Computed values

Task: estimate the PBE0-D3(BJ) on r2SCAN+rVV10 geometries result for the reaction Si-C + CH3OH → Si-OCH3 + H-C of one molecule with one Si-C bond in hydrogenated amorphous silicon carbide (a-SiC:H, 42 at.% H, Si$_{40}$C$_{44}$H$_{60}$ cell) (at one 1.89 Å Si–C bond chosen for a low-energy product, with the attacked Si bonded to 4 C and the leaving C bonded to 1 H and 3 Si at 84°, 113° and 116° to the bond) (remark: the glass is a bond-switching model).
Answer: computed band gap at Γ of the host cell before the molecule is added 4.57 eV, computed Γ–Γ gap of the periodic cell at the reactant-complex geometry 4.54 eV, computed electronic gap of the cell at k = 0 in the transition state (TS) 4.39 eV and computed Γ-point electronic gap of the cell in the reaction's final state 4.62 eV